First-principles data

## ordered Hf0.5Zr0.5O2 (Pc), Y–Ta defect pair (Y_Zr–Ta_Hf), ordered phase of the alloy, minimum-energy defect configuration at each q
DD-r²SCAN results
remark: the supercell may bias an open shell's anisotropy; not checked against measurements
minimum eigenvalue of the elastic dipole tensor P(q = -1), electron chemical potential at the VBM (positive for a defect that expands the host): 3.2 eV
second-largest principal value of the elastic dipole tensor P_ij at q = -1 with the Fermi level at the valence band edge (positive sign for expansion): 9.2 eV
maximum principal elastic dipole, charge -1, E_F − E_VBM = 0 (positive for expansion): 11.2 eV